According to ωB97X-D3(BJ), gaseous W(CO)5(PMe3)⁺ (doublet, cation of: pentacarbonyl(trimethylphosphine)tungsten) has a shortest W-C distance (center to ligand) of 2.093 Å, a longest W-C distance (center to ligand) of 2.103 Å, a W-P distance of 2.517 Å, a smallest C-W-C angle of 84 degrees, a largest C-W-C angle of 177 degrees and a smallest C-W-P angle of 87 degrees.